Simulation summary

We ran optB88-vdW on rev-vdW-DF2 geometries on an ordered monolayer of the carboxylic acid C13H10O2 (R-COOH → RCOO* + ½ H2, R = biphenyl-4-yl) on pristine Cu(111) (5.21 molecules/nm², 2 per cell) (remark: not checked against measurements; noisy by about 0.05 eV) and found that its work function of the bare surface is 5.09 eV.
When an ordered monolayer of the sulfonic acid C10H5F17O3S (R-SO3H → RSO3* + ½ H2, R = 1H,1H,2H,2H-perfluorodecyl) on pristine W(110) (2.83 molecules/nm², 1 per cell) is calculated with optB88-vdW on rev-vdW-DF2 geometries (remark: not checked against measurements; noisy by about 0.05 eV), the work function of the bare surface is 5.08 eV.
When an ordered monolayer of the thiol C8H18S (R-SH → RS* + ½ H2, R = octyl) on pristine Mo(110) (4.09 molecules/nm², 2 per cell) is calculated with optB88-vdW on rev-vdW-DF2 geometries (remark: not checked against measurements; noisy by about 0.05 eV), the work function of the bare surface is 4.85 eV.
We ran optB88-vdW on rev-vdW-DF2 geometries on an ordered monolayer of the thiol C7H8S (R-SH → RS* + ½ H2, R = benzyl) on pristine Au(111) (4.58 molecules/nm², 2 per cell) (remark: not checked against measurements; noisy by about 0.05 eV; without the herringbone reconstruction) and found that its work function of the bare surface is 5.50 eV.
We ran r²SCAN+rVV10 on rev-vdW-DF2 geometries on an ordered monolayer of the thiol C8H18S (R-SH → RS* + ½ H2, R = octyl) on bare Ag(111) (4.63 molecules per nm², 1 per cell) (remark: not checked against measurements) and found that its work function of the bare surface is 4.53 eV.
When an ordered monolayer of the phosphonic acid C6H7O3P (R-PO(OH)2 → RPO3H* + ½ H2, R = phenyl) on adsorbate-free TiN(100) (3.74 molecules/nm², 1 per cell) is calculated with optB88-vdW on rev-vdW-DF2 geometries (remark: not checked against measurements; noisy by about 0.05 eV), the work function of the bare surface is 3.20 eV.